DFT results

Pt₄VSSe₉ (space group #156)
functional: optB88-vdW
calculated band gap: 0.00 eV